Calculated properties

Crystal	Space group	Case	Theory	Result
NpCuPO	P4/nmm	+2.4% uniaxial strain along [001]	PBEsol+SOC	density of electronic states g(E) within roughly 0.2 eV on either side of the Fermi level 1.255 states/eV per atom; largest local magnetic moment (spin contribution) 2.788 μB; largest absolute orbital contribution to an atom's magnetic moment 2.333 μB
β-TaRu	-	at 4.5 GPa	AM05+SOC	density of electronic states g(E) within roughly 0.2 eV on either side of the Fermi level 1.489 states/eV per atom; average vF 3.456 10⁵ m/s
Nb2VNi	Ama2	under uniaxial strain of -1.6% in the [010] direction	DFT-r2SCAN	density of electronic states g(E) within roughly 0.2 eV on either side of the Fermi level 1.273 states/eV per atom; elastic strain energy 2.435 meV atom⁻¹; uniaxial stress (tension positive) -3.309 GPa
MoTaS4	P-6m2	-1.5% uniaxial strain along [0001], other dimensions held	DFT (LDA)	density of electronic states g(E) within roughly 0.2 eV on either side of the Fermi level 0.412 states/eV per atom; elastic strain energy 1.109 meV atom⁻¹; uniaxial stress (tension positive) -1.410 GPa